Calculated properties

Within RPBE//r2SCAN+rVV10, the reaction Zr(hfac)3* + F* + Hhfac(g) → Zr(hfac)4* + HF(g) at a top Zr atom (originally bonded to 6 F) on (1̄11) crystal plane of beta-phase ZrF₄, as a surface (1.80 nm² surface cell) (remark: not checked against measurements; a state may be metastable; crowded by its periodic images) is found to have a reaction energy of the ligand's uptake of 0.10 eV.
A ruthenium atom occupying a zinc lattice site (Ru_Zn) in wurtzite OZn (q = +3, S = 1/2, approximate Cs symmetry) was studied in PBEsol on HSE06 geometries, where its net spin on all the O atoms equals 0.34 electrons, its net spin on all the Ru atoms equals 0.61 electrons and its net spin on all the Zn atoms equals 0.05 electrons.
An interstitial titanium atom (Tiᵢ) in cubic BN (space group F4̄3m, No. 216) was studied in DFT (r2SCAN) (remark: this charge state isn't settled), where its Bader charge of the Ti atom (defect charge +1) equals 1.35 e.
Within DFT (PBEsol), θ-CuAl₂ with Co substituted on Al sites at the (112)[11̄0] symmetric tilt grain boundary (0.83 nm² per solute atom) (remark: not checked against measurements; a lower, rearranged form isn't counted; the fracture surfaces are metastable) is found to have a Rice-Wang change in the work of separation per solute atom (negative if embrittling) (solute left where the cleavage finds it) of 1.04 eV.
The reaction C2H5* → C2H4 + H* at a full inhibitor layer of iodoethane (bound by EtI → C2H5* + I*; 2.7 per nm²) on bare Cu(111) (1.48 nm² cell) was studied in transition-state theory on optB88-vdW//r2SCAN+rVV10 (remark: r2SCAN+rVV10 missed its lab check on layers' densities and losses), where its Arrhenius activation energy of the forward reaction (250 °C) equals 0.70 eV, its log10 of the rate constant of the forward reaction in s⁻¹ (250 °C) equals 6.1 and its log10 of the reverse rate constant in s⁻¹ (250 °C) equals 8.9.
hexafluorobutadiene adsorbed on fluorinated α-Al2O3(0001), with 15.3 bridging F per nm² (adsorbed as the whole molecule, 0.73 per square nanometre) was studied in r2SCAN+rVV10, where its deformation energy of the surface equals 0.00 eV, its deformation energy of the adsorbate equals 0.06 eV, its interaction energy of the deformed adsorbate and surface equals -0.51 eV and its nonlocal dispersion term of the adsorption energy equals -0.36 eV.
the reactant complex of the gas-phase abstraction Ni(tmeda)Cl2 + OH → Ni(CH3N(CH3)CH2CHN(CH3)CH3)Cl2 + H2O (doublet; tmeda: tetramethylethylenediamine) was studied in ωB97X-D3(BJ) (remark: spin-contaminated), where its C-H distance (bond that the reaction breaks) equals 1.10 Å, its C-H Mayer bond order (bond that the reaction breaks) equals 0.91, its O-H distance (bond that the reaction forms) equals 2.44 Å and its O-H Mayer bond order (bond that the reaction forms) equals 0.00.
Within r2SCAN ΔSCF on r2SCAN+rVV10 geometries, an F atom (bonded to Si of the surface; accepting an H bond from O) of reacted F2 (split into F (on Si) and HF (with H from the slab, with no bond to the surface)) on 4H-SiC(0001) with each outermost Si capped by one OH (adsorbate coverage of 1.02 per nm²) (remark: an idealized termination; other products may be lower) is found to have a core-level F 1s binding energy (from the vacuum level of the adsorbate-free surface, calibrated to one measured line) of 690.85 eV.